{"compound": "Ru2KP2", "space_group": "I4/mmm", "system": "(001) face", "method": "GGA-PBE", "surface formation energy [J m⁻²]": 0.34}
{"compound": "Al2O3: the α-Al2O3(0001) surface with 2 Cl and 2 H added, structure 45ef40", "method": "PBEsol", "energy difference ΔE with respect to the starting configuration [eV]": -1.70}
{"compound": "Ir2BaP2", "space_group": "I4/mmm", "system": "(001) face", "method": "r2SCAN+rVV10", "surface formation energy [J m⁻²]": 0.87}
{"compound": "Ir4Zr4Sb4O", "space_group": "Cmm2", "system": "spin polarisation off", "method": "r²SCAN", "mean atomic volume [A^3/atom]": 20.1}
{"compound": "Ca2TeCl2", "space_group": "P-3m1", "method": "HSE", "theoretical bandgap [eV]": 3.58}
{"compound": "AgPdBa2", "space_group": "Amm2", "method": "r²SCAN", "heat of formation [eV atom⁻¹]": -0.42}
{"compound": "BiCd2O6P", "space_group": "Pnma", "method": "r²SCAN", "mean atomic volume [A^3/atom]": 14.0}
{"compound": "Al3BO6", "space_group": "P2_1", "method": "DFT-LDA", "theoretical minimum direct energy gap [eV]": 6.02}
{"compound": "Cu2NiZrAs2", "space_group": "P-3m1", "method": "r²SCAN", "mean atomic volume [A^3/atom]": 14.6}
{"compound": "Th3KAs4", "space_group": "R-3m", "system": "(0001) face", "method": "r²SCAN", "E_vac − EF [eV]": 1.11}
{"compound": "lithium tungstate", "space_group": "Fd-3m", "method": "DD-r2SCANH with spin-orbit coupling", "difference between the lowest direct and fundamental band gaps (E_dir − Eg) in DD-r2SCANH [eV]": 0.03}
{"compound": "AlIr2Ba2", "space_group": "C2/c", "method": "GGA-PBE", "heat of formation [eV atom⁻¹]": -0.35}
{"compound": "RhPdTe2", "space_group": "P-3m1", "method": "r²SCAN", "crystallographic density Dx [g/cm3]": 9.20, "energy above the convex hull of competing phases [meV/atom]": 52, "cohesive energy Ec [eV atom⁻¹]": 3.88, "DOS(EF) [per eV per atom]": 0.54}
{"compound": "Na3TbCl6", "space_group": "P-3c1", "system": "element: Na, temperature: 600, vacancies: 2", "method": "PET-OMat corrected by r2SCAN+rVV10, by classical dynamics", "log₁₀ Dtr of Na (or upper bound) at 600 K for a vacancy fraction of 2% on its sublattice (classical MD, DFT-corrected potential) [cm²/s]": -5.73, "logarithm of the sodium ion conductivity (or its upper limit) at 600 K with 2% vacancies on the sodium sublattice [log₁₀ of S/cm]": -0.71, "Arrhenius activation energy of sodium diffusivity with 2% of sodium sites unoccupied from MD simulations using a DFT-corrected machine-learning potential [eV]": 0.41}
{"compound": "Lu2SiI2", "space_group": "R-3m", "method": "r2SCAN+rVV10", "energy cost of exfoliation per unit area (ΔE_exf) [meV/Å²]": 13.8}
{"compound": "CsCl-type RuHf", "system": "(211) face", "method": "GGA-PBE", "surface formation energy [J m⁻²]": 2.46}